HSE06 hybrid DFT predicts that ZrO2 in P21/m has a calculated band gap of 5.89 eV. In experiments on ZrO2 (phase not stated), the band gap is 5.8 eV.

r2SCAN meta-GGA gives trigonal Mo₂MgBaO₈ in No. 164 an electronic permittivity of 2.95, a lowest optical vibration at Γ of 28 cm⁻¹, a highest vibration at Γ, with the longitudinal shift of 967 cm⁻¹ and a mean frequency of the polar vibrations of 32 cm⁻¹.

r2SCAN meta-GGA predicts that Ba2PdTl in Amm2 has a formation energy of -0.48 eV per atom.

DFT (PBEsol) gives monoclinic Zn₄MgSrP₄ in No. 12 a net magnetic moment of 0.00 μB per atom.